Computed values

According to HSE06+D3, CB4Cl6O [R3m] (+3% shear strain between [0001] and [11-20]) has a calculated direct band gap of 5.465 eV, a ΔE vs. the undeformed cell of 0.151 meV/atom and a shearing stress of 0.071 GPa.
According to r2SCAN+rVV10, C2H7N3S2 [P-1] has a calculated direct band gap of 1.648 eV.